First-principles data

[r2SCAN ΔSCF] a-InGaZnO4 at a low density of 4.75 g/cm³, O atom (of a hydroxyl; neighbours Zn at 2.01 Å (which has 4 O), Ga at 2.15 Å (5 O), In at 2.30 Å (5 O); H at 0.993 Å; 0.99 Å from the defect) at interstitial H (charge +1; as a hydroxyl; nearest metals Zn at 2.5 Å, Ga at 2.6 Å, Zn at 2.6 Å, In at 2.6 Å and In at 2.8 Å) (remark: a learned potential made the glass; without the cell's charged background, about 0.2 eV higher per unit of positive charge): ΔBE(O 1s) relative to the O mean in the defect-free film = 1.94 eV
[r2SCAN-D4//ωB97X-D3(BJ)] gas-phase ion-pair formation e⁻ + SeH(NEtMe) → Se(NEtMe)⁺ + H⁻ + e⁻ (remark: not checked against measurements): thermodynamic threshold energy at 0 K = 9.54 eV
[optB88-vdW//r2SCAN+rVV10] clean Mo(110), reaction C5H7O2* + H2O → Hacac + OH* at a full inhibitor layer of acetylacetone (enol) (bound by Hacac → C5H7O2* + ½ H2; 3.3 per nm²), surface cell area 1.54 nm² (remark: r2SCAN+rVV10 missed its lab check on layers' densities and losses; a higher saddle may lie on the way; the reference surface relaxed to a lower form): transition-state energy referenced to the reactants at infinite separation = 0.51 eV
[r2SCAN+rVV10] clean W(110), reaction Mo(NMe2)4 → Mo(NMe2)3* + NMe2* (Mo(NMe2)4 = tetrakis(dimethylamido)molybdenum) at a full inhibitor layer of (dimethylamino)trimethylsilane (bound by SiMe3(NMe2) → SiC5H14N* + ½ H2; 2.0 per nm²), surface cell area 1.48 nm² (remark: not checked against measurements; the inhibitors move aside, over an unknown barrier): transition-state energy referenced to the reactants at infinite separation = 1.75 eV, reaction barrier from the adsorbed state = 2.34 eV, change in transition-state energy on inhibition, inhibited minus uninhibited, most favourable site on each surface = 6.56 eV
[ωB97M-V//r2SCAN+rVV10] amorphous SiO2 with 4.1 OH/nm², reaction [C2H3O2]* + Mo(NtBu)2(NMe2)2 → NMe2* + [C2H3O2]Mo(NtBu)2(NMe2) (Mo(NtBu)2(NMe2)2 = bis(tert-butylimido)bis(dimethylamido)molybdenum) at a full inhibitor layer of acetic acid (bound by AcOH + OH* → C2H3O2* + H2O; 3.4 per nm²), less one molecule per cell,, surface cell area 1.45 nm² (remark: not checked against measurements; an unconfirmed saddle; one patch of a glass that a learned potential made; the slab has a lower form): transition-state energy referenced to the reactants at infinite separation = -0.19 eV, reaction barrier from the adsorbed state = 0.87 eV
[HSE06-D3(BJ)//r2SCAN+rVV10] amorphous HfO2 with 6.7 OH per nm², reaction HfCl4 → HfCl3* + Cl* at a full inhibitor layer of HCOOH (bound by HCOOH + OH* → CHO2* + H2O; 6.7 per nm²), less one molecule per cell,, 1.19 nm² cell (remark: not checked against measurements; from a constrained structure, not a true saddle; one patch of a glass that a learned potential made): transition-state energy referenced to the reactants at infinite separation = -0.57 eV, reaction barrier from the adsorbed state = 0.82 eV, change in transition-state energy on inhibition, inhibited minus uninhibited, most favourable site on each surface = 1.80 eV
[optB88-vdW//r2SCAN+rVV10] bare TiN(100), reaction [C5H7O2]* + Ru(PhEt)(Et-chd) → [C5H7O2]Ru(PhEt)* + Et-chd (Ru(PhEt)(Et-chd) = (1-ethyl-1,4-cyclohexadiene)(ethylbenzene)ruthenium) at a full inhibitor layer of acetylacetone (enol) (bound by Hacac → C5H7O2* + ½ H2; 3.4 per nm²), less one molecule per cell,, 1.78 nm² cell (remark: not checked against measurements; a higher saddle may lie on the way; from a constrained structure, not a true saddle): transition-state energy referenced to the reactants at infinite separation = 1.35 eV
[r2SCAN+rVV10] clean Ru(0001), (cyclopentadienyl)tris(dimethylamido)hafnium adsorbed on a full inhibitor layer of trimethoxy(propyl)silane (bound by Si(nPr)(OMe)3 → SiC6H15O3* + ½ H2; 1.9 per nm²), less one molecule per cell,, surface cell area 1.57 nm²: d(C_ads–Ru_surf), shortest = 2.17 Å, vertical distance of the precursor's Hf above the undisturbed layer's highest heavy atom = -1.0 Å, net molecular charge in the adsorbed state (Bader partitioning) = -0.41 e